DFT results

At the rev-vdW-DF2 level, SbB2N3 (P-6m2) shows a computed band gap of 0.00 eV. At the PBEsol+D3 level, GdN (Fm-3m) shows a magnetic moment of 3.50 μB/atom. When GdN (Fm-3m) is measured, the saturation moment per atom is 3.3 μB (0 K). At the GLLB-SC level, GeSi3 (P2/m) (uniaxial strain ε = +1% along [100]) (remark: doubtful) shows an electron effective mass of 0.25 m_e. According to PET-OMat-S (machine-learned potential), TiNi2Au (Fm-3m) has a formation energy of -0.32 eV/atom. At the PBE level, H-phase Ti2AlC shows a density of 3.999 g/cm³, a mean distance to the nearest neighbour of 2.305 Å, a lattice constant a of 3.067 Å, a lattice constant c of 13.74 Å and a mean distance from the Ti site to its 3 nearest neighbours of 2.109 Å. Experiment gives it a density of 4.11 g/cm³ and a = 3.056, c = 13.623 Å. At the PBE level, a freestanding sheet of MoSeTe (-3% uniaxial strain along the shortest lattice vector) (remark: without LO-TO splitting) shows a highest zone-center phonon of 319 cm-1. According to PBEsol, zincblende CdTe (F-43m) has a Poisson's ratio (Hill average) of 0.348, a longitudinal speed of sound in a polycrystal of 3.214 km/s, a transverse speed of sound in a polycrystal of 1.553 km/s and an elastic Debye temperature of 160.0 K. In experiments on it, the Poisson's ratio is 0.41 (zincblende), the longitudinal speed of sound is 3.4 km/s (zincblende, 300 K), the transverse speed of sound is 1.7 km/s (zincblende, 300 K) and the Debye temperature is 162 K. At the PET-OMat-S (machine-learned potential) level, CrVSe4 (Cmmm) (at 5 GPa) shows a volume of 19.6 Å³/atom. According to PBE, Zn2PbAs (Pm) has a volume of 22.0 Å³/atom. According to WC, Sn (P4/nmm) has a density of states within about 0.4 eV of the Fermi level of 0.556 states/eV per atom. According to PBE, InAl2P3 (P3m1) (uniaxial strain ε = +1% along [1-100]) has a volume of 22.7 Å³/atom. According to PET-OMat-S (machine-learned potential), NbPtNi (Imm2) has a formation energy of -0.49 eV/atom.